Within AM05, B2 YMg is found to have a D(E) averaged from about 0.2 eV below to about 0.2 eV above EF of 1.264 states/eV per atom, a Fermi-surface average of vF of 3.060 10⁵ m/s, a Drude ħω_p (rms average over x, y and z) of 3.847 eV and a ρ × λ (directional average) of 11.14 10⁻¹⁶ Ω m². Within PBEsol, Mo2Ti (I4/mmm, No. 139) is found to have a ρ × λ (directional average) of 7.448 10⁻¹⁶ Ω m², a ρ0λ within the basal plane of 6.001 10⁻¹⁶ Ω m², a product of resistivity and electron mean free path along the c direction of 14.39 10⁻¹⁶ Ω m², a Poisson's ratio νH in the Hill approximation of 0.305, a speed of sound (longitudinal, polycrystalline) of 6.227 km s⁻¹ and a polycrystalline transverse sound velocity of 3.299 km s⁻¹.